r²SCAN gives a sheet of Sn5ZnO6 (Pm) (1 layer) (remark: doubtful) an electron affinity of 2.4 eV.
GGA-PBE gives Al4Cu2CoIr (Cmm2) a lattice constant a of 5.072 Å, a lattice constant b of 8.034 Å and a lattice constant c of 5.153 Å.
rigid-ion Morse (force field) predicts that ordered Mg0.5Zn0.5O (R3m) has a volume of 12 Å³/atom.
MACE-MPA-0+D3(BJ) (machine-learned potential) gives CdMnSe2 (R3m) (remark: without LO-TO splitting) a top optical phonon of 203 cm-1.
GGA-PBEsol predicts that hafnium (Cmcm) has a lattice constant a of 3.153 Å, a lattice constant b of 5.470 Å, a lattice constant c of 4.993 Å, a density of 13.77 g/cm³, a mean distance to the nearest neighbour of 3.090 Å and a mean distance from Hf to its 12 nearest neighbours of 3.123 Å. Measurements on Hf (α, P63/mmc) find a density of 13.1 g/cm³ (300 K).
PW91 gives a (101)-oriented surface of TaHfO4 (P4/mmm) (d_slab = 8.6 Å) a work function of 3.2 eV.
rSCAN predicts that Bi incorporated on the Te sublattice (Bi_Te) in 1T-platinum ditelluride (on 1 of 18 sublattice sites) has a density of states within about 0.4 eV of the Fermi level of 0.324 states/eV per atom.
EAM (force field) gives a (010)-oriented surface of ordered W0.75Mo0.25 (Immm) (d_slab = 4.5 Å) a surface energy of 2.4 J/m2.
GGA-PBEsol predicts that a (0001) slab of ruthenium (around 13 Å in thickness) has a lattice constant a of 2.692 Å, a mean distance to the nearest neighbour of 2.584 Å and a height between the outermost atoms of 10.46 Å.
PET-OMat-S+D3(BJ) (machine-learned potential) predicts that Al5NP4 (Imm2) has an energy of formation of -0.6 eV/atom.
GGA-PBE predicts that a (110) slab of PdScSb (around 9 Å in thickness, indices relative to the ordered structure's axes, outermost Sb exchanged for Cd) has a density of states within about 0.2 eV of the Fermi level of 0.541 states/eV per atom.
GGA-PBE gives the (110) surface of HgTe (F-43m) (11.5 Å film) an electron affinity of 4.0 eV. Measurements on HgTe (F-43m) find an electron affinity of 5.5 eV.
SevenNet-0+D3(BJ) (machine-learned potential) gives a neutral missing Sb atom (V_Sb) in TaLi2SbO6 (R3) (40-atom simulation cell, with respect to the elemental phases) a defect formation energy of 12.7 eV.
DFT-LDA predicts that a neutral Ag antisite on the Au site (Ag_Au) in Ag3Au (Cmmm) (32-atom simulation cell, Au-rich chemical potentials) (remark: doubtful) has a defect formation energy of 0.2 eV.
GGA-PBEsol gives a (010)-oriented surface of Cd4BeSe2Te3 (Cm) (d_slab = 8.6 Å) an ionization energy of 5.5 eV.
r²SCAN predicts that the (001) surface of Cd2P3I (C2/c) (3.7 Å film) has a mean distance to the nearest neighbour of 2.432 Å, a distance between the film's outermost nuclei of 2.273 Å and a shortest distance between two atoms of 2.181 Å.